{"compound": "RuRh intermetallic", "space_group": "R-3m, rhombohedral", "system": "(11-20) facet, t_film = 4.0 Å", "method": "PBEsol", "electronic density of states near the Fermi level (within about 0.2 eV) [states/eV per atom]": 1.481}
{"compound": "GeSiO4", "space_group": "I4_1md, tetragonal", "system": "(110) facet, t_film = 8.6 Å", "method": "LDA", "computed E_gap [eV]": 2.9}
{"compound": "corundum-type Co2O3", "method": "SevenNet-l3i5 (machine-learned potential)", "elastic constant C44 [GPa]": 74.53, "highest Γ-point phonon frequency of the simulation cell [cm⁻¹]": 511.2, "Hill-averaged Poisson ratio": 0.440, "polycrystalline longitudinal sound velocity [km/s]": 9.182, "polycrystalline shear wave velocity [km/s]": 3.006, "Debye temperature (elastic) [K]": 487.5}
{"compound": "Hf2ZrNbN4", "space_group": "Cmmm", "system": "neutral N vacancy (next to 4 Hf, 1 Nb and 1 Zr), 32-atom cell", "method": "r²SCAN", "electronic density of states near the Fermi level (within about 0.4 eV) [states/eV per atom]": 0.330}
{"compound": "SiSn", "space_group": "Imm2, orthorhombic", "system": "(100) facet, 8.4-Å-thick slab passivated with hydrogen", "method": "revPBE+D3(BJ)", "E_vac − E_VBM [eV]": 4.4}
{"compound": "Cu", "system": "(110)-oriented slab, thickness ~9 Å, Ni replacing the outermost Cu atoms", "method": "LDA", "remark": "doubtful", "electronic density of states near the Fermi level (within about 0.2 eV) [states/eV per atom]": 0.905}
{"compound": "C40 NbSi2", "method": "PBE", "lattice parameter along the a axis [angstrom]": 4.813, "c lattice constant [angstrom]": 6.612, "volumetric mass density [g/cc]": 5.599, "mean NN distance [angstrom]": 2.589, "minimum distance between any two atoms [angstrom]": 2.573, "measured": "a = 4.79, c = 6.583 Å (hexagonal, powder, X-ray diffraction), density = 5.6 g/cm³ (hexagonal)"}
{"compound": "calcite (CaCO3)", "method": "B3LYP", "computed E_gap [eV]": 7.3}